Computed values

At the transition-state theory with Eckart tunneling on PBE0-D3(BJ)//ωB97X-D3(BJ) level, the insertion reaction RhH(CO)₄ + SiH₂ → Rh(SiH₃)(CO)₄ in the gas phase (remark: the same calculation in ωB97M-V missed its lab check on rates; a lower saddle may exist; overstated, as the saddle lies below the reactants; may be far slower at low pressure) shows a log10 of the rate constant in cm³ molecule⁻¹ s⁻¹ (100 °C, high-pressure limit) of -9.4, a log10 of the rate constant in cm³ molecule⁻¹ s⁻¹ (200 °C, high-pressure limit) of -9.3, a log10 of the rate constant in cm³ molecule⁻¹ s⁻¹ (300 °C, high-pressure limit) of -9.3 and a log10 of the rate constant in cm³ molecule⁻¹ s⁻¹ (400 °C, high-pressure limit) of -9.4.
At the transition-state theory with Eckart tunneling on r²SCAN-D4//ωB97X-D3(BJ) level, the addition reaction MoOCl₄ + SiH₂Cl₂ → Mo(SiH₂ClO)Cl₅ in the gas phase (remark: not checked against measurements; may be far slower at low pressure) shows a log10 of the rate constant in cm³ molecule⁻¹ s⁻¹ (100 °C, high-pressure limit) of -28.5, a log10 of the rate constant in cm³ molecule⁻¹ s⁻¹ (200 °C, high-pressure limit) of -25.7, a log10 of the rate constant in cm³ molecule⁻¹ s⁻¹ (300 °C, high-pressure limit) of -23.9 and a log10 of the rate constant in cm³ molecule⁻¹ s⁻¹ (400 °C, high-pressure limit) of -22.5.
According to transition-state theory with Eckart tunneling on CCSD(T)//ωB97X-D3(BJ), the gas-phase reaction of IrCl(CO)₂ with SiH₂Cl₂ giving the oxidative-addition product Ir(SiH₂Cl)Cl₂(CO)₂ (remark: the same calculation in ωB97M-V missed its lab check on rates; overstated, as the saddle lies below the reactants; may be far slower at low pressure; its basis overbinds saddles with such heavy atoms, so the barrier is probably too low) has a log10 of the rate constant in cm³ molecule⁻¹ s⁻¹ (100 °C, high-pressure limit) of -12.2, a log10 of the rate constant in cm³ molecule⁻¹ s⁻¹ (200 °C, high-pressure limit) of -13.0, a log10 of the rate constant in cm³ molecule⁻¹ s⁻¹ (300 °C, high-pressure limit) of -13.4 and a log10 of the rate constant in cm³ molecule⁻¹ s⁻¹ (400 °C, high-pressure limit) of -13.7.
At the transition-state theory with Eckart tunneling on PBE0-D3(BJ)//ωB97X-D3(BJ) level, the gas-phase reaction CH3C(O)OH + Si(OH)3(Si(OH)3) → SiH(OH)3 + Si(OH)3(OC(O)(CH3)) (second reactant: a molecular model of an oxygen vacancy, which is an Si-Si bond; surface modeled: silica) (remark: not checked against measurements) shows a log10 of the rate constant in cm³ molecule⁻¹ s⁻¹ (100 °C, high-pressure limit) of -30.9, a log10 of the rate constant in cm³ molecule⁻¹ s⁻¹ (200 °C, high-pressure limit) of -27.9, a log10 of the rate constant in cm³ molecule⁻¹ s⁻¹ (300 °C, high-pressure limit) of -25.9 and a log10 of the rate constant in cm³ molecule⁻¹ s⁻¹ (400 °C, high-pressure limit) of -24.4.
At the transition-state theory with Eckart tunneling on r²SCAN-D4//ωB97X-D3(BJ) level, the gas-phase reaction SiCl3(CH2CH2CH3) + Si(O)(OSiH3)3 → SiCl3(CHCH2CH3) + Si(OH)(OSiH3)3 (second reactant: a molecular model of a non-bridging oxygen, which is an Si-O radical; surface modeled: silica) (remark: not checked against measurements; overstated, as the saddle lies below the reactants) shows a log10 of the rate constant in cm³ molecule⁻¹ s⁻¹ (100 °C, high-pressure limit) of -12.2, a log10 of the rate constant in cm³ molecule⁻¹ s⁻¹ (200 °C, high-pressure limit) of -13.3, a log10 of the rate constant in cm³ molecule⁻¹ s⁻¹ (300 °C, high-pressure limit) of -14.0 and a log10 of the rate constant in cm³ molecule⁻¹ s⁻¹ (400 °C, high-pressure limit) of -14.4.
At the transition-state theory with Eckart tunneling on PW6B95-D3(BJ)//ωB97X-D3(BJ) level, the gas-phase insertion MoH2Cp2 + SiF2 → MoH(SiHF2)Cp2 (remark: the same calculation in ωB97M-V missed its lab check on rates; part of the path wasn't followed, so the barrier may be higher; may be far slower at low pressure) shows a log10 of the rate constant in cm³ molecule⁻¹ s⁻¹ (100 °C, high-pressure limit) of -16.9, a log10 of the rate constant in cm³ molecule⁻¹ s⁻¹ (200 °C, high-pressure limit) of -16.4, a log10 of the rate constant in cm³ molecule⁻¹ s⁻¹ (300 °C, high-pressure limit) of -16.0 and a log10 of the rate constant in cm³ molecule⁻¹ s⁻¹ (400 °C, high-pressure limit) of -15.7.
At the transition-state theory with Eckart tunneling on ωB97M-V//ωB97X-D3(BJ) level, the gas-phase reaction of IrCl(CO)₃ with H₂ giving the oxidative-addition product IrH₂Cl(CO)₃ (remark: this method missed its lab check on rates; may be far slower at low pressure) shows a log10 of the rate constant in cm³ molecule⁻¹ s⁻¹ (100 °C, high-pressure limit) of -18.4, a log10 of the rate constant in cm³ molecule⁻¹ s⁻¹ (200 °C, high-pressure limit) of -17.0, a log10 of the rate constant in cm³ molecule⁻¹ s⁻¹ (300 °C, high-pressure limit) of -16.1 and a log10 of the rate constant in cm³ molecule⁻¹ s⁻¹ (400 °C, high-pressure limit) of -15.4.
According to transition-state theory with Eckart tunneling on PBE0-D3(BJ)//ωB97X-D3(BJ), the gas-phase oxidative addition Ir(EtCp) + CH3OH → IrH(CH3O)(EtCp) (remark: the same calculation in ωB97M-V missed its lab check on rates; needs a change of spin, so may be far slower; overstated, as the saddle lies below the reactants; may be far slower at low pressure; strong spin-orbit coupling is left out) has a log10 of the rate constant in cm³ molecule⁻¹ s⁻¹ (100 °C, singlet path, high-pressure limit) of -9.4, a log10 of the rate constant in cm³ molecule⁻¹ s⁻¹ (200 °C, singlet path, high-pressure limit) of -9.4, a log10 of the rate constant in cm³ molecule⁻¹ s⁻¹ (300 °C, singlet path, high-pressure limit) of -9.6 and a log10 of the rate constant in cm³ molecule⁻¹ s⁻¹ (400 °C, singlet path, high-pressure limit) of -10.3.
According to transition-state theory with Eckart tunneling on CCSD(T)//ωB97X-D3(BJ), the protonolysis reaction AlH(CH₃)₂(g) + HI(g) → AlH(CH₃)I(g) + CH₄(g) (remark: the same calculation in ωB97M-V missed its lab check on rates; its basis overbinds saddles with such heavy atoms, so the barrier is probably too low) has a log10 of the rate constant in cm³ molecule⁻¹ s⁻¹ (100 °C, high-pressure limit) of -14.8, a log10 of the rate constant in cm³ molecule⁻¹ s⁻¹ (200 °C, high-pressure limit) of -14.4, a log10 of the rate constant in cm³ molecule⁻¹ s⁻¹ (300 °C, high-pressure limit) of -14.1 and a log10 of the rate constant in cm³ molecule⁻¹ s⁻¹ (400 °C, high-pressure limit) of -13.8.
According to transition-state theory with Eckart tunneling on ωB97M-V//ωB97X-D3(BJ), the gas-phase ligand exchange Si(CH3)4 + Zn(C2H5)2 → Si(CH2CH3)(CH3)3 + Zn(C2H5)(CH3) (remark: not checked against measurements) has a log10 of the rate constant in cm³ molecule⁻¹ s⁻¹ (100 °C, high-pressure limit) of -45.0, a log10 of the rate constant in cm³ molecule⁻¹ s⁻¹ (200 °C, high-pressure limit) of -38.8, a log10 of the rate constant in cm³ molecule⁻¹ s⁻¹ (300 °C, high-pressure limit) of -34.7 and a log10 of the rate constant in cm³ molecule⁻¹ s⁻¹ (400 °C, high-pressure limit) of -31.8.
According to transition-state theory with Eckart tunneling on ωB97M-V//ωB97X-D3(BJ), the gas-phase reaction Si(CH3)2(N(CH3)2)2 + HOSiH2OSiH2OH → Si(CH3)2(N(CH3)2)(OSiH2OSiH2OH) + HN(CH3)2 (path: proton relay through the neighboring OH; second reactant: a molecular model of a pair of neighbouring silanols; surface modeled: silica) (remark: not checked against measurements; the direct proton transfer may be lower; a far lower saddle may exist) has a log10 of the rate constant in cm³ molecule⁻¹ s⁻¹ (100 °C, high-pressure limit) of -29.2, a log10 of the rate constant in cm³ molecule⁻¹ s⁻¹ (200 °C, high-pressure limit) of -27.1, a log10 of the rate constant in cm³ molecule⁻¹ s⁻¹ (300 °C, high-pressure limit) of -25.7 and a log10 of the rate constant in cm³ molecule⁻¹ s⁻¹ (400 °C, high-pressure limit) of -24.7.
At the transition-state theory with Eckart tunneling on ωB97M-V//ωB97X-D3(BJ) level, gas-phase silyl group transfer between SnCl₄ and Si₂H₆ producing Sn(SiH₃)Cl₃ and SiH₃Cl (remark: not checked against measurements) shows a log10 of the rate constant in cm³ molecule⁻¹ s⁻¹ (100 °C, high-pressure limit) of -38.1, a log10 of the rate constant in cm³ molecule⁻¹ s⁻¹ (200 °C, high-pressure limit) of -33.0, a log10 of the rate constant in cm³ molecule⁻¹ s⁻¹ (300 °C, high-pressure limit) of -29.7 and a log10 of the rate constant in cm³ molecule⁻¹ s⁻¹ (400 °C, high-pressure limit) of -27.3.